{"formula": "I10Nb9O18", "sg": "C2/m", "xc": "r2SCAN+rVV10", "net magnetic moment μ [Bohr magnetons per atom]": 0.00}